- α-cristobalite SiO2(101) with 4.9 single silanols per nm², C atom (in C8H19HfN2O2; bonded to 2 H, N and C; one of 2 alike) of the adsorbed product of the step O-Hf(NEtMe)3* + AcOH → O-Hf(NEtMe)2(OAc)* + HNEtMe (earlier: Hf(NEtMe)4 binds at O-H and loses NEtMe as HNEtMe), coverage 0.61 per nm²: r²SCAN on r²SCAN+rVV10 geometries (remark: the product may have lower forms) ground-state q_Bader(C) 0.43 e, final-state Bader charge of C, including the core-hole charge -0.72 e, adsorbate Bader electron gain in the core-hole state (overstates charge transfer) 0.07, CLS_max − CLS_min for C 1s over like atoms (initial state) 0.06 eV